- hydroxylated wz-ZnO(0001) with 5.6 OH per nm² in bridging positions, band of the Mo-O stretch of OH bonded to Mo and Zn (mixed with the skeletal bend at Zn bonded to four O; bend of OH bonded to three Zn; one mode per cell) at the reacting site after the step O-H* + MoO2Cl2 → O-MoO2Cl* + HCl, simulation cell of 1.1 nm²: rev-vdW-DF2 (remark: not checked against measurements; the slab has an unscreened polarization field; the product may have lower forms) surface-normal component of the infrared intensity per cell 0.0 km/mol
- Si(110), with one H on each top Si atom, band of the bend of SiH bonded to three Si (10 modes per cell) at the reacting site before the step Si-H* + MoO2Cl2 → Si-MoO2Cl* + HCl, 1.3 nm² cell: rev-vdW-DF2 (remark: not checked against measurements) surface-normal component of the infrared intensity per cell 6.0 km/mol
- H-passivated Ge(100)-2×1 surface made up of H–Ge–Ge–H dimers, band of the bend of GeH bonded to three Ge (2 modes per cell) at the reacting site before the step Ge-H* + SiMe3(NMe2) → Ge-NMe2* + SiHMe3, simulation cell of 1.3 nm²: PBEsol (remark: not checked against measurements) surface-normal component of the infrared intensity per cell 0.2 km/mol
- hydroxylated (101) face of α-cristobalite SiO₂ with 4.9 OH nm⁻² present as single silanols, band of the O-H stretch of OH bonded to Si (the higher in wavenumber of 2 such; one mode per cell) at the reacting site after the step O-Hf(C5H5)(NMe2)2* → O-HfH(C5H5)(NMe2)* + MeN=CH2 (earlier: HfCp(NMe2)3 binds at O-H and loses NMe2 as HNMe2), simulation cell of 1.6 nm²: rev-vdW-DF2 (remark: not checked against measurements; the product may have lower forms) surface-normal component of the infrared intensity per cell 240 km/mol
- (0001) face of beta-Si₃N₄ carrying 6.0 NH₂ sites and 6.0 NH sites per nm², band of the symmetric N-H stretch of hydrogen-bonded NH2 bonded to Si (one mode per cell) at the reacting site before the step N-MoF5* + NH3 → N-MoF4(NH2)* + HF (earlier: MoF6 binds at N-H and loses F as HF; one surface proton had also moved), simulation cell of 1.5 nm²: r²SCAN+rVV10 (remark: not checked against measurements) surface-normal component of the infrared intensity per cell 3.3 km/mol
- hydroxylated monoclinic HfO₂(1̄11) with terminal and bridging OH densities of 2.3 and 2.3 nm⁻² respectively, band of the bend of OH bonded to two Hf (the higher in wavenumber of 2 such; 3 modes per cell) at the reacting site before the step O-H* + HfI4 → O-HfI3* + HI, simulation cell of 1.3 nm²: PBEsol (remark: not checked against measurements) surface-normal component of the infrared intensity per cell 0.0 km/mol
- Si₀.₅Ge₀.₅(100)-(2×1) at 1 ML H coverage (one H on each dimer atom), band of the bend of SiH bonded to three Ge (one mode per cell), simulation cell of 1.2 nm²: rev-vdW-DF2 (remark: not checked against measurements; one random arrangement of the alloy) surface-normal component of the infrared intensity per cell 0.1 km/mol
- clean alpha-Al₂O₃ (0001), band of the umbrella of CH3 bonded to Si (3 modes per cell) at the reacting site after the step SiMe3(NMe2) → SiMe3* + NMe2*, simulation cell of 1.4 nm²: PBEsol (remark: not checked against measurements; the product may have lower forms; rough, from few k-points) infrared intensity per cell, sum of the two in-plane polarizations 170 km/mol
- GaN(0001), with OH on three in four of the top Ga atoms and H2O on the rest, band of the O-H stretch of weakly hydrogen-bonded OH bonded to Ga (5 modes per cell), 1.0 nm² cell: PBEsol (remark: not checked against measurements; the slab has an unscreened polarization field; rough, from few k-points) infrared intensity per cell, sum of the two in-plane polarizations 1700 km/mol
- bare AlN(10-10), band of the umbrella of CH3 bonded to Si (mixed with the umbrella of CH3 bonded to Al and Si; 2 modes per cell) at the reacting site after the step SiMe3(NMe2) → SiMe3* + NMe2*, simulation cell of 0.9 nm²: PBEsol (remark: not checked against measurements; the product may have lower forms; rough, from few k-points) infrared intensity per cell, sum of the two in-plane polarizations 48 km/mol